DFT results

formula  space group  case  method  result
CoPt$_{5}$  Cmmm  -  r²SCAN + spin-orbit coupling  MAE per unit volume 0.75 MJ/m³; MCA energy 0.42 meV per magnetic atom; anisotropy field B$_{a}$ 4.0 T; κ (magnetic hardness) 2.07; upper limit of the energy product 44 kJ/m³
In$_{5}$As$_{3}$S$_{3}$  Pmm2  -  r²SCAN+rVV10 and r²SCAN  polaronic binding energy of a hole 19 meV
Nb$_{2}$MoO$_{8}$  P1  O interstitial (O$_\text{i}$), in the growth regime where the defect forms most readily  r²SCAN with HSE06 band edges  defect formation energy of the +3 charge state for E$_{F}$ at the valence band edge -1.67 eV; defect formation energy of the +1 charge state for E$_{F}$ at the valence band edge 0.37 eV
Zr$_{4}$AuZn$_{3}$  Pmm2  -  r²SCAN  electric field gradient V$_{zz}$ at Au 36.6 ×10²¹ V/m²; electric field gradient asymmetry η at the gold nucleus 0.21; modulus of the gold nuclear quadrupole coupling e²Qq/h 484 MHz; frequency of the uppermost Au NQR line 244 MHz